Simulation summary

Formula	Symmetry	Case	Theory	Result	lab value
GaLu₄Mg₃	P4/mmm, #123	-	PET-OMAD-S (machine-learned potential)	V/N 23.5 Å^3/atom	-
CaBiSe2Br	C2/m	-1.5% biaxial strain in the (001) plane	r2SCAN	V/N 30.1 Å^3/atom	-
CoCrLi₂O₄	C2/m, #12	-	PBEsol	calculated band gap 0.66 eV	-
YMnNiGe2	I-4m2	-	PBEsol	V/N 16.2 Å^3/atom	-
AgCoFeV	Pmmm, #47	-	PET-OMat-S (machine-learned potential)	ΔEf 0.25 eV/atom	-
Pt₂S₃Se₃Ti	P3m1, #156	-	r²SCAN+D3(BJ)	B0 45 GPa	-
ordered Mg₀.₇₅Zn₀.₂₅Se₀.₅Te₀.₅	R3m, #160	-	r2SCAN	calculated lowest direct bandgap 1.927 eV	-
HfPtSe₃Te	Cm, #8	under an applied pressure of 1.5 GPa	HSE06	DOS near EF (about ±0.2 eV) 0.091 states/eV per atom	-
K2NaZrOF5	I4mm	-	r2SCAN	calculated lowest direct bandgap 5.741 eV	-
GeS2	P42/nmc	-	AFQMC	energy of cohesion 3.728 eV/atom	GeS2 (phase not stated): cohesive energy = 3.63 eV per atom (heats of formation)
Hf4TiSe5Te5	P3m1	-1.5% uniaxial strain along [1-100]	rev-vdW-DF2	DOS near EF (about ±0.4 eV) 0.331 states/eV per atom; strain energy Es 1.803 meV atom⁻¹; σ_uniaxial (tensile > 0) -1.315 GPa	-
Ag₈Nb	I4/mmm, #139	-	PBEsol	ΔEf 0.20 eV/atom	-